Tricarbonyl(trimethylenemethane)ruthenium adsorbed on α-cristobalite SiO2(101) slab terminated with OCH3 at 4.9 groups/nm² (surface cell area 1.63 nm², p = 10 Pa) was studied in transition-state theory on ωB97M-V//r2SCAN+rVV10 (remark: not checked against measurements), where its log10 of the equilibrium fractional coverage by the intact molecule, ignoring reactions (250 °C) equals -8.4.
Within transition-state theory on r2SCAN+rVV10, MoO2Cl2 adsorbed on a full inhibitor layer of aniline (bound by aniline → C6H6N* + H*; 1.7 per nm²), less one molecule per cell, on bare amorphous HfO2 (1.19 nm² cell, gas at 10 Pa) (remark: not checked against measurements; one patch of a glass that a learned potential made; the reference layer relaxed to a lower form; with estimated vibrations) is found to have a log10 of the equilibrium fractional coverage by the intact molecule, ignoring reactions (400 °C) of 0.0.
MoO2Br2 adsorbed on a full inhibitor layer of butanethiol (bound by BuSH → C4H9S* + ½ H2; 6.1 per nm²) on clean W(110) (surface cell area 1.48 nm², p = 10 Pa) was studied in transition-state theory on rev-vdW-DF2//r2SCAN+rVV10 (remark: not checked against measurements; the adsorbed precursor is ionized, so this holds only at about one per cell; with estimated vibrations), where its log10 of the equilibrium fractional coverage by the intact molecule, ignoring reactions (400 °C) equals -8.9.
Within transition-state theory on rev-vdW-DF2//r2SCAN+rVV10, bis(ethylcyclopentadienyl)ruthenium adsorbed on a full inhibitor layer of 1,3-diisopropylimidazol-2-ylidene (bound by IiPr → C9H15N2* + ½ H2; 1.7 per nm²), less one molecule per cell, on bare TiN(100) surface (surface cell area 1.78 nm², p = 10 Pa) (remark: not checked against measurements; its electronic state is in doubt; with estimated vibrations) is found to have a log10 of the equilibrium fractional coverage by the intact molecule, ignoring reactions (250 °C) of -5.7.
Within transition-state theory on optB88-vdW//r2SCAN+rVV10, bis(ethylcyclopentadienyl)ruthenium adsorbed on a full inhibitor layer of (dimethylamino)dimethyl(octyl)silane (bound by SiMe2(nOct)(NMe2) → SiC12H28N* + ½ H2; 1.9 per nm²), less one molecule per cell, on clean Ru(0001) (surface cell area 1.57 nm², p = 10 Pa) (remark: not checked against measurements; the reference layer relaxed to a lower form; with estimated vibrations) is found to have a log10 of the equilibrium fractional coverage by the intact molecule, ignoring reactions (250 °C) of -1.8.